We ran DFT (r2SCAN) on Sc6B8NF (R3m) and found that its mean atomic volume is 10.6 Å^3/atom. We ran DFT (r2SCAN) on hcp cobalt metal (P6₃/mmc) and found that its calculated energy band gap is 0.00 eV. In experiments on it, the band gap is 0 eV (a metal, no gap). We ran r2SCAN+rVV10 on Ca3TeO6 (Pna21) (no spin) and found that its calculated minimum direct band gap is 3.99 eV. We ran RPBE on a (0 0 1) slab of Th₂Ir₂Pt₄Ga (C2/m) and found that its DFT-RPBE adsorption energy E_ads of H is -0.23 eV, its CH₃ adsorption energy (RPBE) is 1.19 eV and its ΔE(*H) − ΔE(*CH₃) (GGA-RPBE) is -1.43 eV. When pyrochlore TlTaO₃ is calculated with r2SCAN+rVV10, the net spin moment is 0.00 μB per atom. We ran PBE0 on Y₇AlSi₈O₂₈ (C2) and found that its ΔE_f is -3.32 eV/atom. We ran DFT (r2SCAN) on a (2 0 1) slab of Ni₄IrPd₃ (P4/mmm) and found that its γ_surf is 1.75 J m-2. When MnIrTe4 (P-3m1) is calculated with DFT (r2SCAN), the ΔE_f is -0.35 eV/atom. When Sc₃Ge₆SbTe₁₂ (P-1) is calculated with r2SCAN+rVV10, the ΔE_f is -0.49 eV/atom. We ran DFT (PBEsol) on NiAu2Tl3In3 (P-62m) and found that its bulk modulus B is 67 GPa. When CaAu₃Si (P4/nmm) is calculated with DFT (r2SCAN), the mean atomic volume is 20.4 Å^3/atom. When Ca3In2Te4 (P-3m1) is calculated with DFT (r2SCAN), the shear modulus μ is 23 GPa and the elastic modulus (E) is 56 GPa. When Li2MgSiTe4 (Pc) is calculated with DFT (r2SCAN), the net spin moment is 0.00 μB per atom. We ran DFT (r2SCAN) on calcium silicofluoride (Pn-3) and found that its decomposition energy (negative if stable) is -63 meV atom⁻¹. We ran DFT (r2SCAN) on a (0 1 0) slab of V₃Be₂Si (Cmcm) and found that its γ_surf is 2.74 J m-2. When Ba2Y2(CN2)5 (C2/m) is calculated with DFT (r2SCAN), the mean atomic volume is 15.4 Å^3/atom.